PET-OMat-S (machine-learned potential) predicts that Ti substituting for vanadium in SbVS₄ in P6̄m2 (1 in 4) (remark: doubtful: it includes the strain energy of another functional's geometry) has a substitution energy E_sub of -1.02 eV. PET-OMat-S (machine-learned potential) predicts that Ag substituting for Ti in TiTa₂NbC₄ in R3m (1 in 4) has a substitution energy E_sub of 6.67 eV. SevenNet-0 (machine-learned potential) gives Au substituting for Mg in MgAl₂S₂Se₂ in R3̄m (under -2.4% of biaxial strain in the (0001) plane (on the ordered crystal's own axes), 1 in 4) (remark: doubtful: it includes the strain energy of another functional's geometry) a substitution energy E_sub of 3.86 eV. DFT-PBEsol gives Ga substituting for Sn (next to 6 S) in ordered SnS₁.₇₅Se₀.₂₅ in R3m (1 in 8) (remark: doubtful: it includes the strain energy of another functional's geometry) a substitution energy E_sub of 0.86 eV. MACE-MPA-0 (machine-learned potential) predicts that S substituting for N (site 1 of 2) in beta-silicon nitride (1 in 16) has a substitution energy E_sub of 3.23 eV. DFT (LDA) predicts that P substituting for C in rock-salt VC in Fm-3m (1 in 16) has a substitution energy E_sub of 1.26 eV. DFT (LDA) predicts that Zn substituting for Al (next to 9 Al and 5 Ru) in Ru₂Al₃ in I4/mmm (1 in 15) (remark: doubtful: it includes the strain energy of another functional's geometry) has a substitution energy E_sub of 1.16 eV. DFT-PBEsol predicts that S substituting for N (site 2 of 3) in Hf₃CN₂ in P2/m (1 in 8) has a substitution energy E_sub of 2.69 eV. DFT-PBEsol gives In substituting for Ge in a sheet of GeSe₂ (germanium diselenide) (1 in 12) a substitution energy E_sub of -0.11 eV. DFT-PBEsol predicts that Mo substituting for Ti in TiTaSi₄ in C2 (1 in 5) has a substitution energy E_sub of 1.42 eV. DFT (r2SCAN) predicts that B substituting for Si (site 1 of 2) in HfSiO₄ (hafnium silicate) in P2₁ (1 in 4) (remark: doubtful: it includes the strain energy of another functional's geometry) has a substitution energy E_sub of 4.60 eV. DFT-PBEsol gives Al substituting for In in InGaNAs in I212121 (1 in 8) (remark: doubtful: it includes the strain energy of another functional's geometry) a substitution energy E_sub of -1.15 eV.